DFT results

Crystal  Space group  System  Method  Mean atomic volume [Å3/atom]
ordered Hg0.2Zn0.8S0.6Se0.4  Imm2  ε_biax = +1.2% in the (100) plane  HSE06  22.7
Al6N2P3As  P3m1  -  GGA-PBEsol  17.2